Y3PtIn5 (P-62m, No. 189), (10-10) surface plane, 12.8 Å film / HSEsol / vacuum work function: 3.7 eV
TiNi12 (I4/mmm, No. 139), neutral vacancy on the nickel sublattice (12-fold site), 26-atom cell, Ti-rich / DFT-r2SCAN (remark: doubtful) / ΔEf: 1.1 eV
NbRuRhAl (P4mm, No. 99) / DFT-PBEsol / density of states within about 0.2 eV of the Fermi energy: 0.638 states/eV per atom / Fermi-surface average of vF: 4.138 10⁵ m/s / GH: 92.90 GPa / aggregate Young's modulus Y (VRH): 245.4 GPa / elastic tensor component C11: 336.6 GPa / elastic tensor component C12: 151.8 GPa
TaNiGe (Pnma, No. 62), (010) surface plane, 5.6 Å film / r2SCAN+rVV10 / surface energy: 2.8 J/m^2
antiperovskite Ca3GeN, silicon-for-germanium substitution, 1 in 8 / DFT-HSE06 / ΔE_sub: 0.6 eV
Ti2Ni (I4/mmm), (001) surface, 14.4 Å film / r2SCAN+rVV10 / vacuum work function: 4.0 eV
PdNiSb (F-43m, No. 216) / DFT (LDA) / calculated band gap: 0.0 eV
Si5C3 (I-42m, No. 121), neutral silicon self-interstitial, 32-atom cell / DFT-r2SCAN / max. displacement of host atoms: 1.103 Å
Ba3Sr3Ca (P6_3/m, No. 176) / PET-OMat-S (machine-learned potential) (remark: without LO-TO splitting) / highest optical phonon frequency at Γ: 99 cm-1
Fe5B2Si (I4/mcm, No. 140) / DFT (LDA) / density of states within about 0.4 eV of the Fermi energy: 1.041 states/eV per atom / spin polarisation of the electronic states near the Fermi level: -40.90 % / largest local magnetic moment (spin contribution): 1.830 μB
HfTa4Si3 (I4/mcm, No. 140), (101) surface plane, 11.3 Å film / HISS (remark: doubtful: it includes the strain energy of another functional's geometry) / surface energy: 2.1 J/m^2
SrGeP2O8 (C2/c, No. 15) / DFT-HSE06 / calculated largest energy gap near the Fermi level: 6.525 eV / calculated energy gap between occupied and unoccupied states: 6.525 eV